Computed values

Sr2ZrTiO6 in I4/m, (100) surface, 8.4 Å film
functional: r2SCAN+D3(BJ)
electron affinity: 2.91 eV

CdPbS2 in R-3m, (11-20) facet, 6.0 Å thick film
functional: DFT (PBEsol)
electron affinity: 4.20 eV